{"compound": "Al3PSb2", "space_group": "P3m1, No. 156", "method": "GGA-PBEsol", "density ρ [g/cc]": 3.757, "nearest-neighbor distance averaged over all atoms [angstrom]": 2.516, "length of lattice vector a [angstrom]": 4.193, "c-axis length [angstrom]": 10.32, "mean bond length between the Al site and its 4 nearest neighbours [angstrom]": 2.575}
{"compound": "Cu3F2Br4", "space_group": "I4/mmm, No. 139", "method": "r²SCAN", "remark": "doubtful: it includes the strain energy of another functional's geometry", "heat of formation [eV/atom]": -0.85}
{"compound": "BaTaO3", "space_group": "Pm-3m, No. 221", "method": "r²SCAN", "density of states within about 0.2 eV of the Fermi energy [states/eV per atom]": 0.236}
{"compound": "ReWS4", "space_group": "Pm", "system": "+3% uniaxial strain along [100]", "method": "PBE+D3(BJ)", "density of states within about 0.2 eV of the Fermi energy [states/eV per atom]": 0.446, "E(ε) − E(0) [meV per atom]": 6.655, "uniaxial normal stress (compression negative) [GPa]": 3.979}